| Crystal | Case | Method | Remark | Result |
|---|---|---|---|---|
| one H2O molecule on free-standing pristine hexagonal bilayer SiO2 | in its well within the opening | r2SCAN+rVV10 | - | pore dilation, mean in-plane movement of the nearest O atoms away from the guest -0.04 Å; pore dilation, mean in-plane movement of the nearest Si atoms away from the guest 0.00 Å |
| one Ar atom on free-standing monolayer 1H-WS2 with a vacancy of one W and three of its S neighbours (cut from the upper face) | at the transition state for permeation | r2SCAN+rVV10 | the defect has reconstructed, with an atom moved to another site | pore dilation, mean in-plane movement of the nearest W atoms away from the guest 0.10 Å; largest shift in position of a sheet atom 1.45 Å; sheet deformation energy 2.47 eV; total spin moment Ms 0.00 Bohr magnetons |